Calculated properties

| Crystal | Space group | Functional | Reciprocal of the direction-averaged inverse hole effective mass [m_0] |
|---|---|---|---|
| InAlCO | P63mc, No. 186 | PBE | 0.471 |